DFT results

defect chalcopyrite magnesium gallium selenide
functional: r²SCAN
atomic volume: 25.6 A^3/atom

PdPt5Sn2 (No. 139)
functional: PBEsol
formation energy from the elements: -0.44 eV atom⁻¹

Rh2PdSi2 (No. 127)
functional: r²SCAN
ρ_ph(300 K) in the ab plane: 22.56 μΩ-cm
phonon-limited resistivity along the c axis at 300 K: 12.61 μΩ-cm
λ_e-ph: 0.349
electron mean free path at 300 K: 8.319 nm

Au6Sn2Bi3Sb (Amm2)
functional: r²SCAN
average distance d_avg from Bi to the 6 nearest atoms: 2.920 Å

Ti2TaMo3 (No. 65)
functional: HSE06
remark: without LO-TO splitting
highest optical phonon frequency at Γ: 259 1/cm

ReIr3 (No. 194)
functional: HSE06
formation energy from the elements: -0.16 eV atom⁻¹

RbMgAgTe2 (No. 119)
functional: r²SCAN
lattice constant a: 4.551 Å
lattice constant c: 15.60 Å
ρ: 4.862 g cm⁻³
average nearest-neighbor distance: 3.063 Å
smallest first-neighbour distance of tellurium: 2.859 Å
longest center-to-vertex distance in the Te coordination polyhedron: 2.859 Å

CoPt3 (No. 12)
functional: HSE06
calculated bandgap: 0.00 eV

Sr2Se3S3 (No. 1)
functional: r²SCAN+D3(BJ)-ATM
remark: doubtful: it includes the strain energy of another functional's geometry
formation energy from the elements: -1.23 eV atom⁻¹

In3Al4P7 (R3m)
functional: PET-OMAD-S (machine-learned potential)
atomic volume: 22.5 A^3/atom

Hf2WSn3 (No. 166)
functional: r²SCAN+SOC
atomic volume: 20.9 A^3/atom

CsKPdGe2 (No. 187)
functional: PBEsol
min. optical phonon freq. at Γ (imag. as negative): 10.54 1/cm